Calculated properties

Br$_{6}$NaRbTe (P312, no. 149) | PET-OMat-S (machine-learned potential) | bulk modulus K: 8 GPa
hafnium titanium chromium nitride Hf$_{3}$TiCrN$_{4}$ (Cm, no. 8) | SevenNet-l3i5 (machine-learned potential) | bulk modulus K: 187 GPa
Cu2HgGeS3Se (Cm) | MACE-MPA-0 (machine-learned potential) | bulk modulus K: 61 GPa
Tl2GeF6 (Fm-3m) | GGA-PBEsol | bulk modulus K: 23 GPa
hafnium gallium nitride Hf$_{3}$GaN$_{2}$ (P6$_{3}$/mmc, no. 194) | HSE12 | bulk modulus K: 201 GPa
Ag2In4BiSbTe4 (C222) | r²SCAN | bulk modulus K: 41 GPa
FrHO (Cmc2$_{1}$, no. 36) | r²SCAN | bulk modulus K: 20 GPa
Mn4AlSnC2 (P-6m2) | GGA-PBEsol (remark: not the ground state) | bulk modulus K: 167 GPa
HfO$_{8}$SiSn$_{2}$ (Immm, no. 71) | r²SCAN | bulk modulus K: 223 GPa
TiRhAs (F-43m) | GGA-PBEsol | bulk modulus K: 173 GPa
rhombohedral S$_{2}$W | rev-vdW-DF2 | bulk modulus K: 59 GPa [measured: S2W (P63/mmc): bulk modulus 61 GPa]
Co$_{2}$RhPd$_{12}$ intermetallic (C2/m, no. 12) | SevenNet-0 (machine-learned potential) | bulk modulus K: 166 GPa